Simulation summary

B3LYP-D4/C-PCM with no outer waters run on [WO3(C6H4O2)(H2O)]2- (solvent: water), distorted octahedral, singlet, ligand bound by 2 phenolic O; ligand, in any protonation state: catecholate finished: bond length from W to the ligand's phenolic O = 2.117 Å, shortest bond length from W to oxo = 1.773 Å, longest bond length from W to oxo = 1.787 Å, distance between tungsten and the coordinated water oxygen = 2.569 Å